DFT results

hybrid DFT (HSE06) gives osmium incorporated on the hafnium sublattice (OsHf) in m-hafnium dioxide (net spin 2 μB at charge 0 and 1 μB at charge -1) a total mass-weighted distortion ΔQ (0/-1) of 1.52 amu^½ Å and a maximum atomic displacement between charge states 0 and -1 of 0.11 Å.
DD-r²SCAN gives the titanium interstitial (Tiᵢ) in β-trisilicon tetranitride (net spin 2 μB at charge +2 and 3 μB at charge +1) a total mass-weighted distortion ΔQ (+2/+1) of 0.65 amu^½ Å and a maximum atomic displacement between charge states +2 and +1 of 0.04 Å.